PBEsol gives the (010) surface of Mg2Zn3Te5 in R3m (8.7 Å film) an EA of 3.34 eV.